DFT results

compound	symmetry	functional	result
Zn3TeSe2	Cc	HSE06	computed direct band gap 2.27 eV
ZrK2Se3	Cmc21	HSE06	computed direct band gap 2.28 eV
Ba3Zn3(TeO6)(PO4)2	P321	HSE06	computed direct band gap 5.12 eV; computed energy gap including spin-orbit interaction 5.05 eV; crystal density 5.09 g/cm^3; E_compound − E_competing phases -22 meV/atom
Tl12Rb2Te7	P-6	HSE06	computed direct band gap 1.12 eV; computed energy gap including spin-orbit interaction 0.76 eV; crystal density 7.10 g/cm^3; E_compound − E_competing phases 42 meV/atom